DFT results

Compound	Space group	System	Theory	Result
ScPdSi	-	(11-20) film, about 11 Å thick (on the ordered crystal's own axes), with Ni for the outermost Pd	r²SCAN	density of states N(E) averaged over approximately E_F ± 0.2 eV 0.460 states/eV per atom
B2 Nb3	P4/mbm, no. 127	-	WC	density of states N(E) averaged over approximately E_F ± 0.4 eV 0.332 states/eV per atom
Al1 Mg1 O6 Sb1 Zn1	R3, no. 146	-	SevenNet-l3i5+D3(BJ) (machine-learned potential)	ΔH_f -2.16 eV atom⁻¹
Al1 La5 Mg4	P4/mmm, no. 123	(110) facet, 8.2 Å thick	HSE06	density of states N(E) averaged over approximately E_F ± 0.2 eV 0.666 states/eV per atom
In5GaN6	R3	neutral In vacancy (site 1 of 3), 24-atom cell	MGGAC	cell spin magnetic moment 3.01 μB; largest atomic spin magnetic moment 0.605 μB
schreibersite (Fe2NiP)	-	(110) facet, 12.5 Å thick	r²SCAN	magnetic moment 1.28 Bohr magnetons per atom
B2 Ba1 Rh2	I4/mmm, no. 139	neutral interstitial hydrogen (H_i), 25 atoms per supercell	MS-PBEl	density of states N(E) averaged over approximately E_F ± 0.4 eV 0.283 states/eV per atom
Mo3 Nb1 S4 Se4	Pmm2, no. 25	chlorine substituting for sulfur (Cl_S) (next to 3 Mo), 1-in-16 replacement	r2SCAN+D3(BJ)	density of states N(E) averaged over approximately E_F ± 0.4 eV 0.262 states/eV per atom